crystal; symmetry; system; theory; remark; result
cleavage of the Si–C bond in Si(OH)₃-CH₃, a molecular model of low-k organosilicate glass, by the HF₂⁻ ion in water; -; 1 additional explicit water molecule(s), etchant 1 mol/L, associative pathway; ωB97M-V/SMD//B3LYP-D4; "this method missed its lab check; with so few waters the separated reactants lie too high, so the etchant seems too reactive"; "electronic energy of the reactant complex relative to the isolated reactants -53.7 kJ mol⁻¹; relative electronic energy of TS1 (Si–F bond forming, separated reactants = 0) 0.2 kJ mol⁻¹; electronic energy change on forming the intermediate adduct from the isolated reactants -17.8 kJ mol⁻¹; ΔE(TS2, Si–C cleavage + H transfer) vs. separated reactants 93.1 kJ mol⁻¹; electronic energy of the post-reaction complex with respect to the separated reactants -134.4 kJ mol⁻¹"
SiH₂ on Ru/Si-terminated RuSi(110) (CsCl type) with 15.4 F/nm² precoverage; -; in-plane cell area 0.97 nm²; rev-vdW-DF2; "this method missed its lab check on clean surfaces; the surface itself rearranges; the layer rearranges into a lower form than its reference; the search may have missed a lower arrangement of the layer; may include a further rebuilding of the surface; the layer is metastable"; "formation energy w.r.t. SiH₄(g) + H₂(g) 0.11 eV; shift in adsorption energy vs. the clean surface (positive if weaker) 0.92 eV"
diffusion of the pair of substitutional Mo and a vacancy on Ni sites in bulk MnP-type NiSi; -; -; PBEsol; not checked against measurements; diffusion barrier 2.11 eV
alpha-AlF₃ (011̄2) slab with one surplus AlF₃ formula unit on the surface; -; "ligand transfer F* + AlCl(CH3)2 → Cl* + AlF(CH3)2, which hands Cl to the added Al atom (originally bonded to 5 F; already with 1 Cl in place of as many F), surface area of 1.92 nm² per cell"; r²SCAN+rVV10; the saddle covers only part of the step; "zero-point energy contribution to the activation energy from the adsorbed state -0.04 eV; difference in zero-point vibrational energy between the transition state and the separated reactants -0.02 eV"
reaction C2* → 2 C* on Al-terminated D023-ZrAl3(110); -; -; optB88-vdW//rev-vdW-DF2; not checked against measurements; ΔrE for separately adsorbed species 0.17 eV
tetragonal rutile tin dioxide; -; Li interstitial (Liᵢ), charge state +1, free-carrier scattering neglected, defect concentration 1 × 10²⁰ cm⁻³, T = 300 K, RTA; HSE06 (partly with r²SCAN force constants) + T-matrix and Boltzmann transport; "the same calculation in r2SCAN missed its lab check on dopants that give free carriers; the defect's scattering is probably a little low"; "frequency at which the cumulative κL reaches 50% of its total 2.9 THz; mean free path below which phonons carry 50% of the heat 84 nm"
Ge impurity at the Σ5 (310)[001] symmetric tilt grain boundary in face-centered cubic Rh; -; 1 solute atom per 0.91 nm²; PBEsol; only its sign in r2SCAN was checked against measurements; change in ideal work of separation per segregant atom, Rice-Wang thermodynamic model, segregant at its most favourable site on either fracture surface (negative if embrittling) -1.00 eV
α-quartz SiO₂(0001) hydroxylated with 9.7 geminal silanols per square nanometre; -; reaction O-H* + InMe3 → O-InMe2* + CH4 (first ligand exchange), A = 1.44 nm² per surface cell; transition-state theory on ωB97M-V//r²SCAN+rVV10 with a CCSD(T) cluster correction; r2SCAN+rVV10 missed its lab check on barriers; "common logarithm of the barrier-crossing frequency per free site, in s⁻¹, from the gas at 1 Torr and 100 °C 0.8; common logarithm of the barrier-crossing frequency per free site, in s⁻¹, from the gas at 1 Torr and 200 °C 0.6; common logarithm of the barrier-crossing frequency per free site, in s⁻¹, from the gas at 1 Torr and 300 °C 0.5; common logarithm of the barrier-crossing frequency per free site, in s⁻¹, from the gas at 1 Torr and 400 °C 0.5; log10 of the rate constant in s⁻¹ from the adsorbed state at 100 °C 4.1; log10 of the rate constant in s⁻¹ from the adsorbed state at 200 °C 5.9"
an extra Sn atom in amorphous W64B20N16; -; relaxed from the largest voids, mean over sites; RPBE on r²SCAN geometries; "the same calculation in r2SCAN missed its lab check; a learned potential made the glass; a lower path may be missing; other atoms move most in some hops; single hops understate the barrier to diffusion"; minimum migration energy for one hop 3.18 eV
reactant adduct in the vapor-phase protolysis step Sn(OH)₃Cl + H₂O → Sn(OH)₄ + HCl; -; spin multiplicity 1; PBE0-D3(BJ)//ωB97X-D3(BJ); not checked against measurements; ΔH(298 K) relative to separated reactants -48.1 kJ mol⁻¹
amorphous In-Ga-Zn oxide (In:Ga:Zn = 1:4:1); -; "Ga atom (bonded to 4 O; 3.26 Å from the defect) at an O vacancy (charge +2; the missing O was bonded to 2 In and 1 Ga; nearest metals In at 2.3 Å, Ga at 2.7 Å, In at 2.8 Å, Ga at 3.1 Å and Ga at 3.3 Å)"; HSE06 on r²SCAN geometries; "such values missed their lab check; a learned potential made the glass"; C_Q(⁷¹Ga) 18.8 MHz
AlHI₂/Ni₂Al₃(101̄1) (Al-terminated); -; -; optB88-vdW//rev-vdW-DF2; the same calculation in rev-vdW-DF2 missed its lab check on binding energies; "Gibbs free energy change on adsorption (harmonic) at 200 °C and 10 Pa -1.45 eV; Gibbs free energy change on adsorption (harmonic) at 300 °C and 10 Pa -1.18 eV; Gibbs free energy change on adsorption (harmonic) at 400 °C and 10 Pa -0.92 eV"
H-terminated Si(111) (one H per surface Si atom); -; "band of the C-H stretch of CH2 bonded to C and N (the higher in wavenumber of 2 such; 3 modes per cell) at the reacting site after the step Si-H* + Hf(NEtMe)4 → Si-Hf(NEtMe)3* + HNEtMe, in-plane cell area of 1.2 nm²"; PBEsol; "not checked against measurements; the product may have lower forms"; integrated IR absorption intensity per cell, polarised along the surface normal 2.8 km/mol
the gas-phase ion-pair formation e⁻ + LaH(NEtMe)2 → LaH(NEtMe)⁺ (rearranged) + NEtMe⁻ + e⁻; -; -; ωB97M-V//ωB97X-D3(BJ); not checked against measurements; thermochemical reaction threshold ΔE(0 K) 7.92 eV
α-germanium; -; substitutional Nb impurity (NbGe); HSE06; "an unsure finite-size correction; unreliable, as a larger cell changes the relaxation energy greatly; this method missed its lab check on levels"; "lattice reorganization energy λ (e⁻ capture, initial q = 0) 0.11 eV; ⟨ħω⟩ (e⁻ capture, initial q = 0) 21 meV"
rocksalt-structured AlN with 8.33% of its cation sites taken by B and 8.33% by Y; -; no applied stress, one SQS realization with cell contents Al₄₀B₄Y₄N₄₈; r²SCAN+rVV10; not checked against measurements; a-axis length 4.151 Å
SiHI2 adsorbed on Si-terminated IrSi(011) (axes b < a < c) precovered with 5.1 F per nm²; -; 1.57 nm² cell; rev-vdW-DF2; -; "closest I(ads)–Ir(surf) contact 2.75 Å; closest Si(ads)–Ir(surf) contact 2.29 Å; maximum I–Si bond distance in the adsorbate 2.78 Å; Si–H bond length in the adsorbate 1.49 Å"
(001)-oriented monoclinic ZrO₂ after surface hydroxylation (7.5 × 10¹⁴ OH/cm² in bridging sites); -; "N atom (in C6H18N3Zr; bonded to 2 C and Zr, and to Zr of the surface) of the adsorbed product of the step O-H* + Zr(NMe2)4 → O-Zr(NMe2)3* + HNMe2, 0.93 nm⁻² coverage"; HSE06 ΔSCF on r²SCAN+rVV10 geometries; "not checked against measurements; the product may have lower forms"; change in N 1s binding energy from that of N bonded to 2 C and Zr in tetrakis(dimethylamino)zirconium vapour 0.03 eV
Pt(CH₂CHCH₂)₂ on the (111) surface of platinum; -; -; rev-vdW-DF2; -; "vibrational zero-point energy change accompanying adsorption 0 eV; Bader charge on the adsorbate (net) 0.24 e; work function change upon adsorption at one adsorbate per 1.29 nm² -1.14 eV; largest harmonic frequency of the adsorbed species 3093 cm-1"
SiH3Cl adsorbed on Si-terminated CoSi2(111) precovered with 1.3 iPr-amd per nm²; -; 1.49 nm² cell, iPr-amd: N,N'-diisopropylacetamidinate; rev-vdW-DF2; -; "Bader charge on the adsorbate (net) -0.08 e; ΔΦ (after minus before adsorption) 0.40 eV; largest harmonic frequency of the adsorbed species 2232 cm-1"
S solute at the Σ5(210)[001] STGB in bcc W; -; W substitutional site, 0.8 Å off the boundary plane, 1 solute/0.90 nm²; r2SCAN; this method missed its lab check; E_seg relative to a substitutional site in bulk W (negative if bound) -3.24 eV
cubic Y2O3; Ia-3; Al on Y's site next to N on O's site, charge 0, C1 symmetry, local vibrational mode: the 2nd highest of 2, mainly a stretch of O-Al; RPBE at r²SCAN's lattice; "its lab check passed, but had no case like this; may lie within the host's longitudinal optical band"; harmonic frequency 622 cm-1
non-crystalline In-Ga oxide of metal composition In:Ga = 1:2; -; O atom (neighbours Ga at 1.76 Å (which has 4 O), Ga at 1.77 Å (4 O)), defect-free, melt-quenched sample 7, broadened by 1 eV, energy scale aligned to the experimental peak of ZnO; r²SCAN with a full core hole; "not checked against measurements; a learned potential made the glass"; "O K-edge σ_abs at peak 1 of 3 0.95 Mb; O K-edge absorption cross section at the 2nd of 3 peaks 0.51 Mb; O K-edge XANES peak cross-section (peak 3 of 3) 0.39 Mb"
alpha-alumina; -; O interstitial paired with a substitutional Ga impurity at the Al site (Oᵢ–Ga_Al), charge +1, spin 1/2, about C1 symmetry, nucleus: Al with 6 O at 1.76 to 1.96 Å, 1.77 Å from the atom with the most spin; PBEsol on HSE06 geometries; -; "²⁷Al nuclear quadrupole coupling constant (NQCC) -11.7 MHz; ∫(ρ↑ − ρ↓) dV over the atom's Voronoi cell -0.001 electrons"